DFT results

Calculations on monoclinic Hf5S in C2/m with GAM yield a density of states within about 0.2 eV of the Fermi level of 1.019 states/eV per atom.
With HSE06 hybrid DFT, we obtain for rhombohedral ZnAg2Sr in R3m a density of states within about 0.2 eV of the Fermi level of 0.382 states/eV per atom and a mean Fermi velocity of 8.961 10⁵ m/s.
With HISS, we obtain for orthorhombic CuRuY in Imma a density of states within about 0.2 eV of the Fermi level of 0.425 states/eV per atom.
Calculations on hexagonal InIr5 in P-62m with OFR2 yield a density of states within about 0.2 eV of the Fermi level of 0.922 states/eV per atom.